Task: estimate the HSE06 result for an O_{i}-Ti_{Si} pair in 4H-carborundum (4H polytype, charge -1, spin 1/2, on the quasi-cubic site of Si, about Cs symmetry, nucleus: Si with 4 C at 1.87 to 1.89 Å, 5.21 Å from the atom with the most spin) (remark: this charge is never the stable one; sensitive to the k-mesh; rough, as it's sensitive to the k-mesh; the isotropic part lacks core polarization).
Answer: ²⁹Si A-tensor principal component of least magnitude -10.6 MHz, intermediate-magnitude principal value of the ²⁹Si hyperfine tensor -10.7 MHz and ²⁹Si principal hyperfine coupling constant of largest magnitude -12.6 MHz

Task: estimate the HSE06 result for Au on Si's site next to In on Si's site in diamond cubic Si (space group Fd-3m) (charge +1, spin 1/2, about Cs symmetry, nucleus: Si with 4 Si at 2.35 to 2.36 Å, 3.73 Å from the atom with the most spin, mean of 2 alike) (remark: the isotropic part lacks core polarization).
Answer: ²⁹Si A-tensor principal component of least magnitude -7.74 MHz, intermediate-magnitude principal value of the ²⁹Si hyperfine tensor -8.20 MHz and ²⁹Si principal hyperfine coupling constant of largest magnitude -20.4 MHz